Computed values

When As substituting for C in Ge5Si2C (Cmm2) (1 in 4) is calculated with r²SCAN+D3(BJ)-ATM, the ΔE_sub is -1.9 eV. When Cd substituting for Pd (5-fold site) in La2Pd3TiGe4 (C222) (1 in 9) is calculated with PET-OMat-S (machine-learned potential), the ΔE_sub is 1.6 eV.